When monoclinic MgTi4O9 [C2/m, #12] is calculated with r²SCAN, the net spin moment is 0.00 μ_B/atom.